Simulation summary

At the r2SCAN+rVV10 level, the (001) surface of Cd2Sn2SbP3 (C2) (remark: about 0.5 eV more on a face of like energy) shows an electron affinity E_ea calculated with a semilocal XC functional of 4.17 eV and a VBM depth below vacuum (semi-local functional) of 4.63 eV. At the r2SCAN level, the (21-34) surface of Gd3YO6 (R-3, rhombohedral) (remark: about 0.3 eV less on a face of like energy) shows an electron affinity E_ea calculated with a semilocal XC functional of 0.77 eV and a VBM depth below vacuum (semi-local functional) of 5.12 eV. According to r2SCAN+rVV10, the (10-14) surface of O3-sodium cobalt oxide (R-3m, rhombohedral) has an electron affinity E_ea calculated with a semilocal XC functional of 2.21 eV and a VBM depth below vacuum (semi-local functional) of 3.99 eV. At the r2SCAN+rVV10 level, the (11-20) surface of zinc sulphide (P6_3mc, hexagonal) shows an electron affinity E_ea calculated with a semilocal XC functional of 3.64 eV and a VBM depth below vacuum (semi-local functional) of 6.35 eV. Experiment gives ZnS (phase not stated) an ionisation energy of 7.5 eV. Experiment gives ZnS (zincblende, F-43m) an electron affinity of 3.9 eV.